1. TaNb2Ag6 in R-3m: DFT-PBEsol K0 164 GPa
2. lead zirconium tin oxide Pb2ZrSnO6 in R3: MACE-MPA-0 (machine-learned potential) K0 103 GPa